Computed values

Within PBEsol on r2SCAN geometries, an excess Rb atom in non-crystalline SiO2 (electron chemical potential at midgap) (remark: not checked against measurements; a learned potential made the glass) is found to have a most stable charge state of 1 e.

Within r2SCAN, normal Hf-O bond near the interface of a-HfO2 on a-InGa3Zn2O8 (3.0 Å into the amorphous HfO2 from interface 1, total charge 0, reaction: Hf-O + H2O → Hf-OH + H-O) (remark: one path at one site in one model; may include a change elsewhere in the stack; the reactants have a lower arrangement; not checked against measurements) is found to have an energy of the initial state relative to the neutral site alone and H2O in the gas of 0.07 eV.

Within r2SCAN+rVV10 on rev-vdW-DF2 geometries, an ordered monolayer of the silanetriol C6H8O3Si (O-H* + R-Si(OH)3 → O-Si(OH)2R* + H2O, R = phenyl) on α-Al2O3(0001) (hydroxylated, 15.3 μ-OH/nm²) (grafting density 5.11 molecules/nm², 2 per simulation cell) (remark: not checked against measurements; the silanes aren't cross-linked) is found to have a reaction energy per molecule (from the uncoated surface and the gas, negative if favourable) of 0.28 eV.

gaseous NiOCl (name: chlorooxonickel) was studied in binary-encounter-Bethe (BEB) theory on Hartree-Fock orbitals with an ωB97M-V threshold (remark: not checked against measurements; its ionization threshold is unsure; Hartree-Fock's electronic state may differ from DFT's), where its total electron-impact ionization cross section at 100 eV equals 7.06 Å², its total electron-impact ionization cross section at 200 eV equals 6.02 Å², its total electron-impact ionization cross section at 500 eV equals 3.86 Å² and its total electron-impact ionization cross section at 1000 eV equals 2.45 Å².